- pristine Cu(111) compared to a-Al2O3 with a surface OH density of 7.2 per nm², initial uptake of trimethylaluminium after the inhibitor acetic acid (100 Pa; a layer with a one-molecule gap in each cell wherever it stays), P_prec = 10 Pa: transition-state theory on optB88-vdW//r²SCAN+rVV10 (no better than guessing on published processes) (remark: r2SCAN+rVV10 missed its lab check on sticking probabilities; first steps on ideal surfaces, not a film's selectivity; one patch of a glass that a learned potential made; the slab has a lower form; this approach missed its lab check on selectivity; uptake on Al2O3 is rough; uptake on Cu(111) is rough) log10 of the uptake rate on Cu(111) over that on Al2O3 (150 °C) -0.6, log10 of the uptake rate on Cu(111) over that on Al2O3 (250 °C) -0.2, log10 of the uptake rate on Cu(111) over that on Al2O3 (350 °C) 0.1